A neutral strontium vacancy (V_{Sr}) in SrPd3Si in P4/nmm (40-atom simulation cell) was studied in r2SCAN+SOC, where its density of states N(E) averaged over approximately EF ± 0.4 eV equals 0.400 states/eV per atom.